DFT results

Q: What does r2SCAN give for YLu15O24 (C2, No. 5)?
A: The stiffness coefficient c44 is 83.4 GPa, the stiffness coefficient c55 is 62.9 GPa, the stiffness coefficient c66 is 81.4 GPa, the stiffness coefficient c15 is -0.1 GPa, the stiffness coefficient c25 is 0.0 GPa and the stiffness coefficient c35 is 0.0 GPa.

Task: estimate the r2SCAN result for PtF4 (Fdd2, No. 43).
Answer: stiffness coefficient c11 82.3 GPa, stiffness coefficient c12 53.2 GPa, stiffness coefficient c13 25.4 GPa, stiffness coefficient c22 92.6 GPa, stiffness coefficient c23 31.7 GPa and stiffness coefficient c33 37.6 GPa

Task: estimate the r2SCAN result for Re3Ba5O15Cl (P63cm, No. 185).
Answer: stiffness coefficient c11 94.6 GPa, stiffness coefficient c12 41.2 GPa, stiffness coefficient c13 41.0 GPa, stiffness coefficient c33 86.3 GPa and stiffness coefficient c44 21.7 GPa

Q: What does r²SCAN+U+rVV10 and HSE06 give for MnCoSe2 (P-4m2, No. 115)?
A: The stiffness coefficient c11 is 63.4 GPa, the stiffness coefficient c12 is 30.1 GPa, the stiffness coefficient c13 is 19.7 GPa, the stiffness coefficient c33 is 19.5 GPa, the stiffness coefficient c44 is 16.0 GPa and the stiffness coefficient c66 is 30.1 GPa.

Task: estimate the r²SCAN+U and HSE06 result for Al2Fe3Si3O12 (Cc, No. 9).
Answer: stiffness coefficient c44 94.8 GPa, stiffness coefficient c55 99.0 GPa, stiffness coefficient c66 95.0 GPa, stiffness coefficient c15 -0.4 GPa, stiffness coefficient c25 0.0 GPa and stiffness coefficient c35 -0.3 GPa

Task: estimate the r²SCAN+rVV10 and r²SCAN result for BiCa2Ba2AsO (I4mm, No. 107).
Answer: stiffness coefficient c11 91.0 GPa, stiffness coefficient c12 34.0 GPa, stiffness coefficient c13 22.4 GPa, stiffness coefficient c33 76.3 GPa, stiffness coefficient c44 22.2 GPa and stiffness coefficient c66 54.3 GPa

Task: estimate the r2SCAN result for Nb2P4O15 (P21, No. 4).
Answer: stiffness coefficient c44 51.0 GPa, stiffness coefficient c55 37.1 GPa, stiffness coefficient c66 52.9 GPa, stiffness coefficient c15 -9.6 GPa, stiffness coefficient c25 -4.1 GPa and stiffness coefficient c35 -2.3 GPa

Task: estimate the r²SCAN and HSE06 result for MnAg2SiS4 (I-42m, No. 121).
Answer: stiffness coefficient c11 79.2 GPa, stiffness coefficient c12 57.6 GPa, stiffness coefficient c13 55.6 GPa, stiffness coefficient c33 85.9 GPa, stiffness coefficient c44 19.0 GPa and stiffness coefficient c66 25.6 GPa